{"formula": "the reaction CCHCHC(C)CHC* → CCHCHCCHC* + C* on Ru(0001)", "xc": "harmonic transition-state theory on rev-vdW-DF2", "remark": "this method missed its lab check on barriers", "base-10 logarithm of the forward reaction rate constant in s⁻¹ at 200 °C": 3.0, "base-10 logarithm of the forward reaction rate constant in s⁻¹ at 300 °C": 4.8, "base-10 logarithm of the forward reaction rate constant in s⁻¹ at 400 °C": 6.1, "log10 of the reverse rate constant in s⁻¹ at 300 °C, per site at unit coverages": 2.7}
{"formula": "MoO₂F₂(ads) → MoO₂F(ads) + F(ads) on Mo(110) at a B precoverage of 23.2 nm⁻²", "case": "1.12 nm² of surface per periodic cell", "xc": "harmonic transition-state theory on r2SCAN+rVV10//rev-vdW-DF2", "remark": "the same calculation in rev-vdW-DF2 missed its lab check on clean surfaces' barriers; may be too fast, as any rise to the separated fragments isn't counted", "base-10 logarithm of the forward reaction rate constant in s⁻¹ at 200 °C": 9.4, "base-10 logarithm of the forward reaction rate constant in s⁻¹ at 300 °C": 9.8, "base-10 logarithm of the forward reaction rate constant in s⁻¹ at 400 °C": 10.1, "log10 γ at 300 °C, γ = reaction probability per gas-surface collision": -2.4}